Calculated properties

crystal	symmetry	case	theory	result
ZrNb₃Ti₂Ge₄	Amm2	-	PBEsol	density of electronic states g(E) within roughly 0.4 eV on either side of the Fermi level 0.453 states/eV per atom; E_mix (ref. Zr₂TiGe₂ and Nb₂TiGe₂, both P4/mbm) -1.540 meV atom⁻¹
Fe₃PtNi₂ (100)	Cmmm	thickness t = 5.4 Å	PBEsol	surface energy 2.64 J/m2
Y₈GeAs₄S₃	R3̄m	V_Y× defect (next to 3 As, 1 Ge and 2 S), 32 atoms/cell	r²SCAN+SOC	density of electronic states g(E) within roughly 0.4 eV on either side of the Fermi level 0.206 states/eV per atom
Hf₂Pt₃S₇Se₃	Cm	2D form, thickness of 2 layers	rVV10	direction-averaged hole mass m_h (harmonic mean) 0.249 m0